Simulation summary

LiBaGaP₂ (space group #119) (under uniaxial strain of -1% in the [001] direction) was studied in HSE06@PBE, where its theoretical band gap equals 0.97 eV.

Within PBE, Li2Pb (space group Fd-3m) (on the lattice of Ga2Pb) is found to have a lowest q = 0 optical phonon frequency ν_opt (minus sign if imaginary) of -89.76 cm⁻¹.

Sr₂HfTiO₆ (space group #225) (under biaxial strain of +1% in the (001) plane) was studied in PBEsol, where its strain energy per atom equals 2.884 meV/atom and its mean biaxial stress (tension positive) equals 3.759 GPa.

HfTi₂V₂N₅ (space group #166) was studied in r2SCAN, where its unit-cell parameter a equals 3.028 Å, its c-axis length equals 36.31 Å, its ρ equals 7.707 g/cc, its average distance from each atom to its closest neighbor equals 2.112 Å, its minimum first-shell coordination distance d_min of Hf equals 2.177 Å and its longest Hf bond length in the first coordination shell equals 2.177 Å.

TiSi₂GeO₈ (space group #2) (same cell size and shape as SnSi₂GeO₈) was studied in PBEsol, where its theoretical minimum direct band gap equals 1.542 eV.

Within r2SCAN, NaCrSe₂ (space group #166) (under uniaxial strain of +1.5% in the [11̄00] direction) (remark: doubtful) is found to have a conduction-band effective mass of 0.45 m0.

MgPdZn (space group Imma) was studied in SevenNet-l3i5 (machine-learned potential), where its lowest q = 0 optical phonon frequency ν_opt (minus sign if imaginary) equals 43.03 cm⁻¹.

Within PBE, Ta5Ge3 (space group I4/mcm) (+3.6% biaxial strain in the (001) plane) is found to have a mean density of states in a window of roughly ±0.4 eV centred on EF of 0.409 states/eV per atom.

A 2D slab of V₂MoO₈ was studied in LDA (remark: doubtful), where its ionization potential (IP) equals 8.71 eV.

ZrSnSSe₃ (space group #156) (under biaxial strain of -1.2% in the (0001) plane) was studied in r2SCAN+rVV10, where its conduction-band effective mass equals 0.43 m0.

Ga3SbSeTe5 (space group Cm) was studied in PBE, where its ρ equals 5.560 g/cc, its average distance from each atom to its closest neighbor equals 2.695 Å, its unit-cell parameter a equals 21.38 Å, its cell length b equals 4.051 Å, its c-axis length equals 7.269 Å and its lattice angle β of the conventional cell equals 96.06 degrees.

FeAgSi2 (space group Pmn21) (at 6 GPa) was studied in PBEsol, where its mean density of states in a window of roughly ±0.2 eV centred on EF equals 0.265 states/eV per atom, its spin polarization ratio near the Fermi energy equals 40.83 % and its largest local spin magnetic moment μ_spin equals 1.035 μ_B.

Within PBEsol, YInGa₂Al₂P₆ (space group #8) is found to have a minimum first-shell coordination distance d_min of Al of 2.337 Å and a longest Al bond length in the first coordination shell of 2.469 Å.

NbPSe (space group #71) (under uniaxial strain of +1% in the [010] direction) was studied in PBEsol, where its mean density of states in a window of roughly ±0.2 eV centred on EF equals 0.497 states/eV per atom, its strain energy per atom equals 1.389 meV/atom and its longitudinal stress in uniaxial tension (+) or compression (−) equals 2.360 GPa.

Within r2SCAN, Ta₂NbVO₁₀ (space group #6) (under biaxial strain of -2.4% in the (001) plane) is found to have a unit-cell parameter a of 3.828 Å, a cell length b of 3.689 Å, a c-axis length of 12.97 Å, a ρ of 6.037 g/cc, an average distance from each atom to its closest neighbor of 1.840 Å and a minimum first-shell coordination distance d_min of V of 1.608 Å.

Within PET-MAD-S 1.6 (machine-learned potential), cesium hexafluorotitanate (Cs₂TiF₆) (space group #164) (same cell size and shape as Tl₂TiF₆) is found to have a bulk modulus B of 58 GPa.

Within PET-MAD-S 1.6+D3(BJ) (machine-learned potential), ordered Ta₀.₅Nb₀.₅Sb (space group #44) is found to have a lowest q = 0 optical phonon frequency ν_opt (minus sign if imaginary) of 103.8 cm⁻¹.

WMoIrPt (space group Pmm2) was studied in revPBE (remark: doubtful: it includes the strain energy of another functional's geometry), where its heat of formation equals -0.30 eV per atom.

ScAl₅N₆ (space group #12) (+2% strain along [010], no Poisson relaxation) was studied in HSE06, where its theoretical minimum direct band gap equals 4.424 eV.

Within WC+SOC, Al₃Cu (space group #221) (remark: doubtful) is found to have a mean density of states in a window of roughly ±0.2 eV centred on EF of 0.358 states/eV per atom and an average Fermi velocity of 12.14 10⁵ m/s.

Ti3VO8 (space group C2/m) (+3% uniaxial strain along [010]) was studied in WC, where its net spin moment equals 0.08 Bohr magnetons per atom.

Ge7C (space group P3m1) was studied in PBEsol (remark: doubtful: it includes the strain energy of another functional's geometry), where its heat of formation equals 0.35 eV per atom.

EuCa₄Zn₅Ge₅ (space group #156) was studied in PBE+U, where its average volume per atom equals 22.9 Å³ per atom.

PbGeSe₄ (space group #65) was studied in PBE, where its average volume per atom equals 28.5 Å³ per atom.